When neutral nickel on the arsenic site in NiBiAsO₅ (No. 2) (supercell of 32 atoms) is calculated with DD-r2SCANH, the computed electronic gap between occupied and empty levels is 1.715 eV, the cell spin magnetic moment is 9 μ_B and the highest spin moment of any atom is 1.979 μ_B.
When a neutral fluorine vacancy defect (site 1 of 2) in RbH₄VO₂F₄ (No. 15) (supercell of 24 atoms) is calculated with hybrid DFT (HSE06), the computed electronic gap between occupied and empty levels is 0.962 eV, the cell spin magnetic moment is 5 μ_B and the highest spin moment of any atom is 2.696 μ_B.
When antimony-site sulfur (site 4 of 6) in In₅AlSb₆ (No. 156) (1 of 18 replaced) is calculated with hybrid DFT (HSE06), the computed electronic gap between occupied and empty levels is 0.000 eV.
When beryllium-site aluminum in NaBeP (No. 187) (with 12.5% aluminum) is calculated with DFT (PBEsol), the computed electronic gap between occupied and empty levels is 0.000 eV.
When Ag₂SnTe₃ (No. 9) is calculated with HLE17, the computed electronic gap between occupied and empty levels is 0.079 eV.
We ran HISS on In₂Al₅As₆Sb (No. 160) and found that its computed electronic gap between occupied and empty levels is 0.697 eV.
We ran vdW-DF3-opt1 on rhodium-site nickel in LaRhC₂ (No. 76) (1 of 8 replaced) and found that its computed electronic gap between occupied and empty levels is 0.000 eV.
We ran DD-r2SCANH on selenium-site arsenic (6-fold site) in CsGaSe₂ (No. 5) (1 of 16 replaced) and found that its computed electronic gap between occupied and empty levels is 2.702 eV, its cell spin magnetic moment is 1 μ_B and its highest spin moment of any atom is 0.384 μ_B.